Computed values

Calculations on Sr$_3$InO (strontium indium oxide) (#221) with r²SCAN+rVV10 yield a log moment slope with log volume of 0.62 and a hydrostatic bulk modulus of 44.1 GPa.